First-principles data

InAl5 [P4/mmm]
functional: SevenNet-0 (machine-learned potential)
remark: without LO-TO splitting
highest zone-center phonon: 238 cm⁻¹

(100) ZnNi4O5 surface [C2/m], film 12.8 angstroms in thickness
functional: HISS
remark: not the ground state
largest spin moment on one atom: 1.762 μB

(11-20) Ti2Hf2C3N surface [R-3m], film 7.9 angstroms in thickness
functional: DFT-HSE06
work function: 3.63 eV

(010) ordered Ta0.5Nb0.5Au surface [Cmm2], film 4.2 angstroms in thickness
functional: PBEsol+DMFT
largest lasting moment of a d shell in the paramagnet: 0.126 μB
largest instantaneous moment of a d shell: 1.761 μB
mass enhancement of the quasiparticles: 1.052